First-principles data

rev-vdW-DF2//r2SCAN+rVV10 gives the etch step *RuCl2 + *Cl → RuCl3(g) (the Ru is an adatom, and takes Cl from the terrace) on Ru(0001) at a terrace loading of 6.0 Cl/nm² (1.01 nm² cell) (remark: not checked against measurements; the open-shell product is less sure) a ΔE$_{rxn}$ (to separated products) of 4.43 eV and an energy cost of releasing the gaseous product from its lowest adsorbed form found of 4.64 eV.
DD-PBE0 on HSE06 geometries predicts that a vacancy of B in h-BN (space group P63/mmc) (at the measured lattice, charge -1, spin 1, about D3h symmetry, nucleus: B with 3 N at 1.44 to 1.45 Å, 2.81 Å from the atom with the most spin, mean of 3 alike) has an isotropic component of the boron-11 hyperfine interaction of -0.91 MHz, a dipolar hyperfine coupling T of ¹¹B (A∥ = a$_{iso}$ + 2T) of 0.53 MHz, an e²qQ/h for ¹¹B of 3.68 MHz and a Voronoi spin population of the atom of -0.003 electrons.
DFT-r2SCAN predicts that (Mg, Sn)-codoped AlN in the rocksalt structure (12.5% and 12.5% of cation sites, respectively) (stress-free, one quasi-random Al36Mg6Sn6N48 cell) (remark: the same calculation in HSE06 missed its lab check) has a calculated E$_g$ (counting any defect levels) of 3.65 eV.
CCSD(T)//ωB97X-D3(BJ) gives dissociative electron capture by TaH to give Ta + H⁻ in the gas phase (remark: not checked against measurements; a ground state's spin is unsure; an atom's spin-orbit lowering may be too small) a thermochemical threshold at 0 K of 1.63 eV.
scalar-relativistic ωB97M-V gives an isolated neutral Al–Os atom pair (lowest electronic state found, head-on collision, by centre-of-mass energy) (remark: not checked against measurements) a distance of closest approach at 300 eV of 0.789 Å, a distance of closest approach at 1000 eV of 0.557 Å and a distance of closest approach at 3000 eV of 0.3882 Å.
ωB97M-V//r2SCAN+rVV10 predicts that the reaction O-H* + Zr(NEtMe)4 → O-Zr(NEtMe)3* + HNEtMe (first ligand exchange) on hydroxylated monoclinic-phase ZrO$_2$ (001), bridging OH site density 7.5 per nm² (1.07 nm² cell) (remark: r2SCAN+rVV10 missed its lab check on barriers; crowded by its periodic images) has an activation barrier relative to the adsorbed state of 0.13 eV, an apparent barrier referenced to separated reactants of -2.42 eV and an activation energy of the reverse reaction starting from the adsorbed products of 0.37 eV.
transition-state theory on r2SCAN+rVV10 gives the ligand transfer F* + SiHCl(CH3)2 → Cl* + SiHF(CH3)2, which hands Cl to a top Hf atom (originally bonded to 5 F and 3 O) on fluorinated monoclinic HfO$_2$($\bar{1}$11) surface at a F coverage of 18.3 nm⁻² (1.31 nm² cell) (remark: this method missed its lab check on barriers; a lower path may exist; the starting site has a lower form; the surface is metastable, as it has a lower form) a log10 of the rate of passing over the activation barrier in s⁻¹ per available site, gas reactant at 1 Torr, 150 °C of -12.6, a log10 of the rate of passing over the activation barrier in s⁻¹ per available site, gas reactant at 1 Torr, 250 °C of -10.1, a log10 of the rate of passing over the activation barrier in s⁻¹ per available site, gas reactant at 1 Torr, 350 °C of -8.4, a lg(k/s⁻¹) at 150 °C, reactant already adsorbed of -7.3, a lg(k/s⁻¹) at 250 °C, reactant already adsorbed of -3.5 and a lg(k/s⁻¹) at 350 °C, reactant already adsorbed of -0.9.
r2SCAN + a Boltzmann size-effect model gives AuCu3-type ScGa$_3$ ((001) top surface, current in that plane and perpendicular to [100], single crystal with fully diffuse surfaces) (remark: not checked against measurements; its bulk resistivity comes from a calculation that missed its lab check) a 295 K resistivity of a 5 nm-thick film of 21.7 micro-ohm cm, a 295 K resistivity of a 10 nm-thick film of 17.3 micro-ohm cm and a 295 K resistivity of a 20 nm-thick film of 14.9 micro-ohm cm.
vdW-DF2 gives NMe3 adsorbed on bare Co(0001) (coverage 1.19 per nm², intact) (remark: the same calculation in r2SCAN+rVV10 missed its lab check) an adsorption energy (negative if bound) of -0.70 eV.
LC-ωPBE predicts that an N dangling bond (backed by two Si) near the interface of nitrided SiO2 on Si(110) (0.3 Å into the amorphous SiO2 from interface 2, total charge 0, reaction: N• + H2 → N-H + H) (remark: one path at one site in one model; the released atom ends up bonded, not free; not checked against measurements) has an E$_a$,fwd of 0.54 eV, a back-reaction barrier, E$_b$,rev of 1.73 eV and a reaction energy, ΔE of -1.20 eV.
r2SCAN on HSE06 geometries gives W$_\text{Ti}$ in rutile TiO$_2$ (space group P4$_2$/mnm) (charge +1, spin 1/2, about D2h symmetry, nucleus: O with 2 Ti at 1.96 to 2.00 Å and 1 W at 1.98 Å, 1.98 Å from the atom with the most spin, mean of 4 alike) (remark: the sign means little, as η is near 1) an e²qQ/h for ¹⁷O of -1.48 MHz.
DFT-r2SCAN gives an O vacancy near the interface of SiO$_2$ on the polar faces of 4H-SiC (3.1 Å into the amorphous SiO2 from interface 1, the Si face, (0001), of 4H-SiC against SiO2, at a site bonded to 2 Si) (remark: one site in one model; shallow levels aren't counted) a trap charge state in equilibrium with E$_F$ at E$_v$ of 4H-SiC of 2 e and a lowest-formation-energy charge state at the 4H-SiC conduction band minimum of 0.00 e.